{"compound": "wolframite-type indium vanadate", "system": "(001) face, t_film = 7.4 Å", "method": "N12", "electron affinity χ [eV]": 4.9}
{"compound": "Zn4CdSe2Te3", "space_group": "R3m", "system": "(11-20) face, t_film = 4.2 Å", "method": "GGA-PBEsol", "electron affinity χ [eV]": 3.2}